Computed values

Ga₂Al₂NP₃ [Pm] / PBEsol+D3 (remark: doubtful: it includes the strain energy of another functional's geometry) / heat of formation -0.52 eV per atom
InGaAlP₃ [Imm2], -2% biaxial strain in the (001) plane / DFT-PBE (remark: without LO-TO splitting) / maximum zone-center phonon frequency (no LO-TO splitting) 431 cm^-1
Na₂Ba₂H₃F₃ [P4̄m2], at 6 GPa / mBJ / average electron effective mass 1.04 mₑ
CoNi₃Ge₄ [Pm] / DFT (r2SCAN) / average DOS within approximately ±0.2 eV of the Fermi level 0.306 states/eV per atom
HfF₂I₂ [Cmmm], +1.6% uniaxial strain along [100] / PBE+D3(BJ) / lattice parameter a 4.208 angstrom / b 18.00 angstrom / unit-cell parameter c 4.136 angstrom / ρ_calc 4.986 g/cm3 / average nearest-neighbor distance 2.339 angstrom / minimum first-shell distance around F 2.068 angstrom
H₂MnFeO₄ [Pmc2₁], at 6 GPa / DFT (r2SCAN) / lattice parameter a 3.007 angstrom / b 4.451 angstrom / unit-cell parameter c 9.661 angstrom / ρ_calc 4.542 g/cm3 / average nearest-neighbor distance 1.373 angstrom / minimum first-shell distance around O 0.997 angstrom
NaScCrO₄ [P2₁] / PBE+U / lattice parameter a 3.062 angstrom / b 9.300 angstrom / unit-cell parameter c 10.87 angstrom / interaxial angle β in the conventional cell 90.80 deg
Pb2SnHfO6 [P4/mmm] / SevenNet-l3i5 (machine-learned potential) (remark: without LO-TO splitting) / maximum zone-center phonon frequency (no LO-TO splitting) 718 cm^-1